K2PtAs2S6 [P-3]
functional: r²SCAN
high-frequency relative permittivity: 6.72
lowest optical phonon frequency: 74 1/cm
highest zone-centre vibrational frequency including the LO shift: 396 1/cm
in-phase vibration frequency of K and its periodic replicas: 109 1/cm